r2SCAN run on TiS (P6_3/mmc, hexagonal) finished: electronic DOS in a window of about ±0.2 eV centered on the Fermi energy = 0.628 states/eV per atom, mean Fermi velocity ⟨vF⟩ = 2.705 10⁵ m/s
HSE06@PBE run on Ta2O5 (Cmmm, orthorhombic), biaxial ε∥ = +1.6%, (001) plane finished: calculated energy band gap = 4.0 eV [experiment: unstrained Ta2O5 (phase not stated): band gap 4.0 eV (approximate)]
SevenNet-l3i5 (machine-learned potential) run on Eu3STe2 (P-3m1, trigonal) finished: elastic stiffness constant C44 = 28.14 GPa, Poisson's ratio (Hill) = 0.217, polycrystalline P-wave velocity = 3.020 km s⁻¹, speed of sound (shear waves, polycrystal) = 1.815 km s⁻¹, elastic Debye temperature θD = 187.9 K
r2SCAN run on ordered Cd0.5Hg0.5MnS2 (P3m1, trigonal), at the lattice parameters of CdHgZn2S4 finished: highest spin magnetic moment among all atomic sites = 4.245 Bohr magnetons
MACE-MPA-0 (machine-learned potential) run on Ge7C (P3m1, trigonal) finished: Hill shear modulus = 35.75 GPa, aggregate Young's modulus Y (VRH) = 90.78 GPa, elastic stiffness constant C11 = 111.4 GPa, elastic stiffness constant C12 = 45.92 GPa, elastic stiffness constant C13 = 34.67 GPa, elastic stiffness constant C33 = 138.7 GPa
vdW-DF-C09 run on CdCrO2 (P4/mmm, tetragonal) (remark: not the ground state) finished: net spin moment = 0.8 μ_B/atom
PBEsol run on ZnAl2O4 spinel (Fd-3m, cubic) (remark: doubtful) finished: harmonic mean of the directional hole effective masses = 0.872 mₑ
LAK run on LaLuY2O6 (Pm, monoclinic), uniaxial strain ε = -1% along [010] finished: calculated energy band gap = 4.5 eV
LDA run on In2GaAlO6 (R3) finished: harmonic mean of the directional hole effective masses = 1.920 mₑ
AM05 run on AgInGa2 (C2/m) finished: average volume per atom = 19 Å^3/atom
PET-OMat-S (machine-learned potential) run on CuCrS2 (R3m, rhombohedral) finished: lowest zone-center optical phonon frequency (negative if imaginary) = 86.76 cm^-1
SevenNet-0 (machine-learned potential) run on Tl2MnGeTe4 (I-42m, tetragonal), biaxial ε∥ = +2.4%, (001) plane finished: E_strain = 3.909 meV per atom, average in-plane stress (tensile positive) = 0.782 GPa